DFT results

r²SCAN+rVV10 predicts that dolomite-type SrSn(BO3)2 (space group R-3) has a net magnetic moment of 0.00 μB/atom. r²SCAN+U predicts that NbW$_2$O$_8$ (space group P2$_1$2$_1$2$_1$) (remark: the magnetic order is undecided) has a net magnetic moment of 0.00 μB/atom. r²SCAN+U gives K$_3$MoO$_5$ (space group P2$_1$/c) (remark: the magnetic order is undecided) a net magnetic moment of 0.11 μB/atom. DFT (PBEsol) gives Zr$_2$GeO$_6$ (space group C2/c) a net magnetic moment of 0.00 μB/atom.